Computed values

Formula & Case & Method & Remark & Result \\
\hline
H/Ru(0001) (θ = 1 ML, fcc hollows) & reaction MoF6 → MoF5* + F*, 1.01 nm² cell & r²SCAN+rVV10 & this method missed its lab check on barriers; a structure isn't fully relaxed; the saddle may be that of another motion & activation barrier (from the adsorbed state) 1.41 eV \\
clean NiAl(110) & reaction Ru(EtCp)2 → C14H17Ru* + H* (by C-H scission; Ru(EtCp)2 = bis(ethylcyclopentadienyl)ruthenium) at a full inhibitor layer of aniline (bound by aniline → C6H6N* + ½ H2; 4.3 per nm²), less one molecule per cell,, 0.92 nm² cell & r²SCAN+rVV10 & not checked against measurements; crowded by its periodic images & activation barrier (from the adsorbed state) 2.01 eV \\
amorphous SiO$_{2}$ with 4.1 OH/nm² after O-H* + Ru(cymene)(chd) → O-Ru(cymene)(chd·H)* & reaction Ru(cymene)(chd·H)* + H2 → RuH(cymene)(chd·H)* + H* (with that H on an atom that held the fragment), 1.45 nm² cell & ωB97M-V//r²SCAN+rVV10 & not checked against measurements; a lower path may exist; one patch of a glass that a learned potential made; the precursor's own reaction is doubtful; the slab has a lower form & activation barrier (from the adsorbed state) 1.19 eV; transition-state energy (relative to the separated reactants) 1.00 eV \\
amorphous WO3 with 4.1 OH per nm² (a model of tungsten's native oxide), carrying the product of O-H* + Mo(MeCp)(CO)2(NO) → O-Mo(CO)2(NO)* + MeCpH & reaction Mo(CO)2(NO)* + H2 → MoH(CO)2(NO)* + H* (with that H on an atom that held the fragment), 1.46 nm² cell & optB88-vdW//r²SCAN+rVV10 & not checked against measurements; a lower path may exist; includes a rearrangement of the surface; one patch of a glass that a learned potential made; the path was followed in a higher electronic state; the precursor's own reaction is doubtful & activation barrier (from the adsorbed state) 1.56 eV \\
clean TiN(100) & reaction Ru(EtCp)(NC4H4) → C11H12NRu* + H* (by C-H scission, on the surface's metal atoms; Ru(EtCp)(NC4H4) = (ethylcyclopentadienyl)(pyrrolyl)ruthenium), 1.16 nm² cell & rev-vdW-DF2//r²SCAN+rVV10 & r2SCAN+rVV10 missed its lab check on barriers; a lower, reacted state exists; a structure isn't fully relaxed & activation barrier (from the adsorbed state) 1.14 eV \\
pristine amorphous HfO$_{2}$ & reaction HfCp(NMe2)3 → Hf(C5H5)(NMe2)2* + NMe2* (HfCp(NMe2)3 = (cyclopentadienyl)tris(dimethylamido)hafnium), 1.19 nm² cell & HSE06-D3(BJ)//r²SCAN+rVV10 & r2SCAN+rVV10 missed its lab check on barriers; crowded by its periodic images; one patch of a glass that a learned potential made & activation barrier (from the adsorbed state) 0.35 eV \\
hydroxylated monoclinic ZrO2(-111), with 4.5 bridging OH per nm², carrying the product of O-H* + MoO2Br2 → O-MoO2Br* + HBr & reaction MoO2Br* + H2 → MoHO2* + HBr, 1.33 nm² cell & r²SCAN+rVV10 & not checked against measurements; the adsorbed and transition states count from slightly different forms of the surface; the reference surface relaxed to a lower form & activation barrier (from the adsorbed state) 1.68 eV \\
amorphous Al2O3 with 7.2 OH per nm² & reaction Ru(acac)3 → Ru(acac)2* + acac* (Ru(acac)3 = tris(acetylacetonato)ruthenium), 2.22 nm² cell & optB88-vdW//r²SCAN+rVV10 & r2SCAN+rVV10 missed its lab check on barriers; a lower, reacted state exists; one patch of a glass that a learned potential made; the slab has a lower form & activation barrier (from the adsorbed state) 2.10 eV \\
amorphous Si3N4 with 4.3 F and 4.3 NH per nm² & reaction Ru(dmbd)(CO)3 → Ru(dmbd)(CO)2* + CO (Ru(dmbd)(CO)3 = tricarbonyl(2,3-dimethylbutadiene)ruthenium), 1.16 nm² cell & r²SCAN+rVV10 & this method missed its lab check on barriers; a higher saddle may lie on the way; an unconfirmed saddle; its edge-sharing tetrahedra may be unusually reactive; one patch of a glass that a learned potential made; the slab has a lower form & activation barrier (from the adsorbed state) 1.77 eV; transition-state energy (relative to the separated reactants) 0.97 eV \\
amorphous MoO$_{3}$ with 4.1 × 10¹⁴ OH/cm² (model of Mo native oxide) & reaction Mo(C6H6)2 → C12H11Mo* + H* (by C-H scission, and then H2O leaves to the gas, taking the surface's OH with it), 1.46 nm² cell & HSE06-D3(BJ)//r²SCAN+rVV10 & r2SCAN+rVV10 missed its lab check on barriers; a higher saddle may lie on the way; a lower path may exist; a structure isn't fully relaxed; its electronic state is in doubt; one patch of a glass that a learned potential made; other bonds change too; the path was followed in a higher electronic state & activation barrier (from the adsorbed state) 0.60 eV; transition-state energy (relative to the separated reactants) -1.64 eV \\
hydroxylated hexagonal La2O3(0001), with 10.0 OH per nm² & reaction [C6H6N]* + MoCl5 → Cl* + [C6H6N]MoCl4 at a full inhibitor layer of aniline (bound by aniline + OH* → C6H6N* + H2O; 3.3 per nm²), 1.20 nm² cell & r²SCAN+rVV10 & not checked against measurements; from a constrained structure, not a true saddle; the adsorbed precursor is ionized, so this holds only at about one per cell; the constraint may raise the top; the slab has a lower form; the surface has many forms, and lower ones may exist & activation barrier (from the adsorbed state) 0.32 eV \\
clean Cu(111) & reaction SiC4H11* → C4H9* + SiH* + H* at a full inhibitor layer of butylsilane (bound by SiH3(nBu) → SiC4H11* + ½ H2; 6.1 per nm²), 1.48 nm² cell & RPBE//r²SCAN+rVV10 & r2SCAN+rVV10 missed its lab check on layers' densities and losses; a higher saddle may lie on the way; a surface atom is also pulled from its site & activation barrier 1.98 eV \\
disordered RuO2 layer on Ru(0001), with 3.8 OH per nm² (a model of ruthenium's native oxide), carrying the product of O-H* + MoOF4 → O-MoOF3* + HF & reaction MoOF3* + H2 → MoHF3(OH)*, 1.57 nm² cell & rev-vdW-DF2//r²SCAN+rVV10 & not checked against measurements; its electronic state is in doubt; one patch of a glass that a learned potential made & activation barrier (from the adsorbed state) 1.91 eV; transition-state energy (relative to the separated reactants) 1.82 eV; reaction energy (from the separated reactants to the adsorbed products) 1.01 eV \\
AlN(0001), with NH2 on three in four of the top Al atoms and NH3 on the rest, carrying the product of Ru(chd)(CO)3 → Ru(chd)(CO)2* + CO & reaction Ru(chd)(CO)2* + H2 → RuH(CO)2(chd·H)*, 1.00 nm² cell & rev-vdW-DF2//r²SCAN+rVV10 & not checked against measurements; the polar slab has an unscreened field; the surface rearranged as it relaxed & activation barrier (from the adsorbed state) 0.46 eV; transition-state energy (relative to the separated reactants) 0.12 eV; reaction energy (from the separated reactants to the adsorbed products) -0.66 eV \\
clean Co(0001) & reaction RuCpEt(CO)2 → C9H9O2Ru* + H* (by C-H scission; RuCpEt(CO)2 = dicarbonyl(cyclopentadienyl)(ethyl)ruthenium), 0.84 nm² cell & rev-vdW-DF2//r²SCAN+rVV10 & r2SCAN+rVV10 missed its lab check on barriers & activation barrier (from the adsorbed state) 0.27 eV; transition-state energy (relative to the separated reactants) -1.73 eV \\
bare C54-phase TiSi$_{2}$(001) & reaction C4H10O3P* + H2O → BuPO3H2 + OH* at a full inhibitor layer of butylphosphonic acid (bound by BuPO3H2 → PC4H10O3* + H*; 3.8 per nm²), 1.57 nm² cell & RPBE//r²SCAN+rVV10 & r2SCAN+rVV10 missed its lab check on layers' densities and losses; includes a rearrangement of the surface; the saddle may be that of another motion; the slab has a lower form & activation barrier (from the adsorbed state) 0.65 eV \\
W(110), with half a layer of O in threefold hollows (2×1) & reaction MoOCl4 → MoOCl3* + Cl*, 1.13 nm² cell & r²SCAN+rVV10 & this method missed its lab check on barriers; a structure isn't fully relaxed; includes a rearrangement of the surface & activation barrier (from the adsorbed state) 0.02 eV \\
Si(100)-2×1 fully covered by H–Si–Si–OH dimers with the same orientation along the row & reaction Si-H* + MoCl5 → Si-Cl* + MoHCl4 at a full inhibitor layer of (dimethylamino)trimethylsilane (bound by SiMe3(NMe2) + H* → SiC3H9* + C2H7N; 3.4 per nm²), 1.18 nm² cell & HSE06-D3(BJ)//r²SCAN+rVV10 & not checked against measurements; from a constrained structure, not a true saddle; its electronic state is in doubt & activation barrier (from the adsorbed state) 3.53 eV \\
bare Pt(111) & reaction C6H9* + H2 → hexyne + H* at a full inhibitor layer of 3-hexyne (bound by hexyne → C6H9* + ½ H2; 3.0 per nm²), 1.67 nm² cell & optB88-vdW//r²SCAN+rVV10 & r2SCAN+rVV10 missed its lab check on layers' densities and losses & activation barrier (from the adsorbed state) 0.86 eV; transition-state energy (relative to the separated reactants) 0.76 eV; largest barrier from a minimum on the path itself 0.82 eV; reaction energy (from the separated reactants to the adsorbed products) -0.74 eV; reaction energy (from the separated reactants to the separated products) 1.25 eV; desorption energy of the gaseous product 2.00 eV \\
clean distorted cubic-phase TaN(100) & reaction HfCp2Cl2 → Hf(C5H5)Cl2* + C5H5* (HfCp2Cl2 = dichlorobis(cyclopentadienyl)hafnium), 1.54 nm² cell & rev-vdW-DF2//r²SCAN+rVV10 & r2SCAN+rVV10 missed its lab check on barriers; a higher saddle may lie on the way; a structure isn't fully relaxed; its electronic state is in doubt; the ideal slab's distortion is peculiar to this cell; the saddle covers only part of the step & activation barrier (from the adsorbed state) 0.50 eV; transition-state energy (relative to the separated reactants) -1.71 eV \\
bare Mo(110) & reaction MoO2Cl2 → MoO2Cl2* (between the inhibitors) at a full inhibitor layer of hexanethiol (bound by HexSH → C6H13S* + ½ H2; 5.9 per nm²), less one molecule per cell,, 1.54 nm² cell & optB88-vdW//r²SCAN+rVV10 & not checked against measurements; the adsorbed precursor is ionized, so this holds only at about one per cell; the inhibitors move aside, over an unknown barrier; the reference layer relaxed to a lower form; the top may be a constrained point on the way into the layer & activation barrier (from the adsorbed state) 0.63 eV \\
Si$_{0.5}$Ge$_{0.5}$(100)(2×1) at 1 ML H coverage (one H on each dimer atom) & reaction Ge-H* + Ru(tmm)(CO)3 → Ge-Ru(CO)3(tmm·H)* (Ru(tmm)(CO)3 = tricarbonyl(trimethylenemethane)ruthenium), 1.22 nm² cell & HSE06-D3(BJ)//r²SCAN+rVV10 & r2SCAN+rVV10 missed its lab check on barriers; a higher saddle may lie on the way; an unconfirmed saddle; one random arrangement of the alloy & activation barrier (from the adsorbed state) 1.60 eV; transition-state energy (relative to the separated reactants) 1.06 eV \\
w-CoO(0001) with a bridging OH density of 5.7 × 10¹⁴ cm⁻² (Co native oxide model) & reaction C4H12NOSi* + H* → C4H13NOSi at a full inhibitor layer of bis(dimethylamino)dimethylsilane (bound by SiMe2(NMe2)2 + H* → SiC4H12N* + C2H7N; 2.8 per nm²), 1.40 nm² cell & r²SCAN+rVV10 & this method missed its lab check on layers' densities and losses; the saddle may be that of another motion & activation barrier 1.81 eV \\
amorphous TiO2 with 4.1 OH per nm², carrying the product of O-H* + Ru(cymene)(chd) → O-Ru(cymene)(chd·H)* & reaction Ru(cymene)(chd·H)* + H2 → RuH(cymene)(chd·H)* + H* (with that H on an atom that held the fragment, and then RuC16H24 leaves to the gas), 1.46 nm² cell & optB88-vdW//r²SCAN+rVV10 & not checked against measurements; a lower path may exist; one patch of a glass that a learned potential made & activation barrier (from the adsorbed state) 1.16 eV; transition-state energy (relative to the separated reactants) 1.05 eV \\